When monoclinic Ge2 P8 Si1 Sn1 Zn4 (space group Cm) is calculated with PBEsol, the formation energy referenced to the Pm phases of Zn$_{2}$SiGeP$_{4}$ and Zn$_{2}$SnGeP$_{4}$ is 2.262 meV/atom.